With DFT (PBE), we obtain for the (001) MnP-type rhodium monogermanide surface (6.5 Å thick layer) a work function Φ of 4.61 eV.

Calculations on a (110) film of ScS (about 11 Å thick, with Lu for the outermost Sc) with r2SCAN meta-GGA yield a work function Φ of 2.92 eV.

With DFT (PBE), we obtain for the (11-20) Au3AgIn surface [P3m1, #156] (9.2 Å thick layer) a work function Φ of 4.61 eV.

Calculations on the (110) iron monoaluminide surface [Pm-3m, #221] (4.0 Å thick layer) with DFT (PBEsol) yield a work function Φ of 4.46 eV.